{"formula": "BaS3", "sg": "Aea2", "case": "(010) surface, 8.6 Å film", "xc": "r²SCAN+D4", "CBM depth below vacuum [eV]": 3.08}
{"formula": "Fe2PtNi4(010) slab", "sg": "Cm, No. 8", "case": "6.4 Å film", "xc": "HSE06", "remark": "doubtful: it includes the strain energy of another functional's geometry", "E_surf [J/m²]": 2.02}
{"formula": "SrPuO4(11-20) slab", "sg": "R-3m, No. 166", "case": "7.8 Å film", "xc": "LDA+U", "magnetization M [μB per atom]": 0.33}
{"formula": "Ti5Te4", "sg": "I4/m", "case": "Hf substituting for Ti (7-fold site), 1 in 15", "xc": "rVV10", "remark": "doubtful: it includes the strain energy of another functional's geometry", "energy of substitution [eV]": 0.21}